First-principles data

formula  space group  case  theory  remark  result
Ga6NP5  P3m1, trigonal  (0001) in-plane biaxial strain of +0.5%  SCAN+rVV10  -  energy relative to the unstrained cell 0.834 meV/atom; mean in-plane stress, positive in tension 1.021 GPa
Mg2SeS  P-4m2  -2% uniaxial strain along [100]  DFT (PBEsol)  -  energy relative to the unstrained cell 1.501 meV/atom; uniaxial stress, positive in tension -0.993 GPa
Mo3NbSe6Te2  P3m1, trigonal  (0001) in-plane biaxial strain of +1.6%  rev-vdW-DF2  -  energy relative to the unstrained cell 6.122 meV/atom; mean in-plane stress, positive in tension 2.827 GPa
epsilon-FeSi  P213  -1.5% biaxial strain in the (110) plane  N12  -  energy relative to the unstrained cell 7.841 meV/atom; mean in-plane stress, positive in tension -7.562 GPa
Ru4Si3Ge  R3, rhombohedral  under uniaxial strain of -2.4% in the [1-100] direction  MACE-MPA-0 (machine-learned potential)  -  energy relative to the unstrained cell 7.226 meV/atom; uniaxial stress, positive in tension -7.295 GPa
Ga3In5As5Sb3  R3m, rhombohedral  (0001) in-plane biaxial strain of +1.2%  CHGNet 0.3.0+D3(BJ) (machine-learned potential)  doubtful: it relaxed to a cell whose proportions differ from the given one's by over 8%  energy relative to the unstrained cell 0.481 meV/atom; mean in-plane stress, positive in tension 0.253 GPa
Cu2AgIr3  P3m1, trigonal  (10-10) in-plane biaxial strain of +1%  MACE-MPA-0 (machine-learned potential)  -  energy relative to the unstrained cell 2.989 meV/atom; mean in-plane stress, positive in tension 3.283 GPa
beta-gallium selenide  -  under uniaxial strain of +2% in the [11-20] direction  MACE-MPA-0+D3(BJ) (machine-learned potential)  -  energy relative to the unstrained cell 2.371 meV/atom; uniaxial stress, positive in tension 1.510 GPa